Calculated properties

Crystal; Symmetry; System; Method; Remark; Result
TlDySe2; R-3m; Dy vacancy; HSE; 4f levels left out; "charge-state transition level (0/-) referenced to the VBM 0.00 eV; charge-state transition level (0/-) under the CBM 1.70 eV; charge-state transition level (-/2-) referenced to the VBM 0.03 eV; charge-state transition level (-/2-) under the CBM 1.67 eV; charge-state transition level (2-/3-) referenced to the VBM 0.08 eV; charge-state transition level (2-/3-) under the CBM 1.62 eV"
YCu2O4; #15; (110) face, outermost layer half a layer of Cu, subsurface YO; r²SCAN; -; surface energy per unit area 2.02 J/m^2